First-principles data

crystal & symmetry & theory & states at the Fermi level [per eV per atom] \\
\hline
Hg$_{2}$SnSiAs$_{4}$ & I$\bar{4}$ & r2SCAN+rVV10 & 0.002 \\
CoN2Se2 & C2/m & r2SCAN+rVV10 & 0.40 \\
Cu8Ge2As & Immm & DFT-r2SCAN & 0.25 \\
Ag$_{3}$Zn$_{3}$Al & P6$_{3}$/m & DFT-r2SCAN & 0.25 \\
Ca$_{2}$CuAl & Amm2 & DFT-r2SCAN & 0.69 \\
Cu$_{4}$NiSe$_{4}$ & I$\bar{4}$2m & DFT-r2SCAN & 0.59 \\
SrTa$_{2}$Ir$_{2}$ & I4/mmm & DFT-r2SCAN & 0.56 \\
La$_{2}$SbS & R$\bar{3}$m & r2SCAN+rVV10 & 0.45 \\
BiScS$_{2}$ & P3m1 & r2SCAN+rVV10 & 0.14 \\
MnFe$_{2}$GaN & C2/m & DFT-r2SCAN & 0.52 \\
epsilon-ZrH$_{2}$ & - & DFT-r2SCAN & 0.18 \\
Ag$_{2}$IrO$_{5}$ & C2/c & DFT-r2SCAN & 0.41 \\
Au$_{6}$InSn & I4/mmm & DFT-r2SCAN & 0.31 \\
PtCuSb4 & P21/c & DFT-r2SCAN & 0.44 \\
NiIrSe$_{4}$ & P2/m & r2SCAN+rVV10 & 0.33 \\
LaTi$_{4}$N$_{6}$ & Cmcm & DFT-r2SCAN & 0.22 \\
Ca$_{4}$Pd$_{3}$Bi$_{8}$ & P$\bar{4}$m2 & r2SCAN+rVV10 & 0.53 \\
LiCuNpO$_{4}$ & Imma & r2SCAN+U & 0.040 \\
Ti$_{6}$NbRu$_{5}$ & Immm & DFT-r2SCAN & 0.66 \\
Sc$_{3}$CuAg$_{2}$ & P4/mmm & DFT-r2SCAN & 0.67 \\
Au$_{6}$GaGe & P$\bar{1}$ & DFT-r2SCAN & 0.32 \\
Sb2Se & P-3m1 & r2SCAN+rVV10 & 0.044 \\
LaY2Mg3RhIr2 & Amm2 & DFT-r2SCAN & 0.54 \\
Ni$_{2}$Cu & P$\bar{3}$m1 & DFT-r2SCAN & 1.13 \\